Calculated properties

| Crystal | Symmetry | Case | Method | Remark | Result | experiment |
|---|---|---|---|---|---|---|
| O17Pb15Ti | Pmm2 | - | r2SCAN+rVV10 | - | RMS atomic displacement (O, a axis, 298 K) 0.093 Å; rms vibrational amplitude of O in the b direction at 298 K 0.095 Å; root mean square atomic displacement (O, ∥ c, 298 K) 0.143 Å | - |
| OZn | - | at the r²SCAN equilibrium geometry | r2SCAN with independent particles and G0W0's gap, where absorption reaches 1 per μm | - | computed Eg (optical) 3.14 eV | band gap = 3.2 eV (300 K) |
| B4CrMo3 | Amm2 | - | r2SCAN+SOC | - | orbital moment of Cr for a-axis magnetisation 0.006 μB; μ_orb of Cr (spins ∥ c) 0.005 μB | - |
| AuLa4LiO8 | Cmmm | - | r²SCAN | - | size of the Au NMR quadrupolar coupling CQ 313 MHz; maximum gold nuclear quadrupole resonance (NQR) frequency 157 MHz | - |
| Ag2AuBaBr8 | P-1 | Au-197 Mossbauer data | r2SCAN+rVV10 | - | quadrupole splitting ΔEQ of Au 0.76 mm/s; Vzz at the Au nucleus 6.70 ×10²¹ V/m²; electric field gradient asymmetry η at the gold nucleus 0.68 | - |
| Bi7Ta3O18 | C2/m | electrons | HSE | - | maximum power factor per unit relaxation time (PF/τ) for Seebeck magnitudes ≥ 100 μV/K at 300 K 5.1 ×10¹⁰ W/(m K² s) | - |
| Pt2TiV | P4/mmm | - | r²SCAN | - | plasma frequency 4.91 eV; vF,rms 4.76 ×10⁵ m/s; ρλ 10.6 ×10⁻¹⁶ Ω m²; smallest principal plasma frequency 4.58 eV; ωp,max 5.52 eV; ρ × λ (best axis) 9.42 ×10⁻¹⁶ Ω m² | - |
| Cl2FPu | R3m | - | r2SCAN+rVV10 shifted to the HSE06 gap | - | static refractive index n(0) 1.78; high-frequency dielectric constant ε∞ 3.16; 589 nm refractive index 1.80; double refraction at long wavelengths 0.046; birefringence at 589 nm 0.054; Abbe's number 38 | - |
| Pt2CuAu | R-3m | 197Au Mössbauer spectrum | r²SCAN | - | quadrupole splitting ΔEQ of Au 0.18 mm/s; Vzz at the Au nucleus 1.71 ×10²¹ V/m²; electric field gradient asymmetry η at the gold nucleus 0.00 | - |
| AlFe4Si2V | R-3m | electron carriers | HSE06+SOC | - | thermoelectric power at 600 K and a carrier density of 1e+18 cm⁻³ -829 μV/K; thermoelectric power at 600 K and a carrier density of 1e+19 cm⁻³ -631 μV/K; thermoelectric power at 600 K and a carrier density of 1e+20 cm⁻³ -434 μV/K; thermoelectric power at 600 K and a carrier density of 1e+21 cm⁻³ -246 μV/K | - |
| GeIr3Sc2 | R-3m | Ir-193 Mossbauer data | r²SCAN | - | quadrupole splitting ΔEQ of Ir 4.27 mm/s; Vzz at the Ir nucleus 24.0 ×10²¹ V/m²; electric field gradient asymmetry η at the iridium nucleus 0.99 | - |
| BaCaMgSbP | Cmc21 | Sb vacancy | DD-RSH-CAM | further charges may be stable | ε(2+/+) − Ev 0.50 eV; Ec − ε(2+/+) 0.93 eV; ε(+/0) − Ev 1.40 eV; Ec − ε(+/0) 0.02 eV | - |